DFT results

## Cl–Co pair (neutral atoms, isolated), lowest-energy state found, separate α and β spatial orbitals
scalar-relativistic r2SCAN results
⟨S²⟩(R = 0.5 Å): 0.00
⟨S²⟩(R = 0.6 Å): 0.00
⟨S²⟩(R = 0.7 Å): 0.00
⟨S²⟩(R = 0.8 Å): 0.00
⟨S²⟩(R = 0.9 Å): 0.00
⟨S²⟩(R = 1 Å): 2.01

## AlI3 adsorbed on Al/Rh-terminated RhAl(110)
rev-vdW-DF2 results
remark: this method missed its lab check on binding energies; some starts fell apart, so it may be short-lived
adsorption free energy in the harmonic approximation at 200 °C and 10 Pa: -1.73 eV
adsorption free energy in the harmonic approximation at 300 °C and 10 Pa: -1.47 eV
adsorption free energy in the harmonic approximation at 400 °C and 10 Pa: -1.20 eV

## monoclinic HfO2 (space group P21/c), interstitial F next to interstitial H, net spin 0 μB at charge 0 and 1 μB at charge -1
DD-r2SCAN results
remark: one charge is never the lowest (negative U)
mass-weighted displacement ΔQ between charge states 0 and -1: 2.54 amu^½ Å
maximum ionic displacement between the 0 and -1 charge states: 0.20 Å

## β-Si₃N₄(0001) with 6.0 × 10¹⁴ NH₂/cm² and 6.0 × 10¹⁴ NH/cm², etch step (*N)2SiF2 + HCOOH(g) → (*N)SiF2(OCHO) + *NH (HCOOH breaking the Si-N back bond; once the site has reacted with 1 HF; the site also has a dative bond to *NH2), lateral cell size: 1.50 nm²
r2SCAN+rVV10 results
remark: charges from the smooth valence density
Bader charge of the reacting N atom at the transition state: -2.22 e
Bader charge of the reacting Si atom at the transition state: 3.15 e
Bader charge of the reacting H atom at the transition state: 0.64 e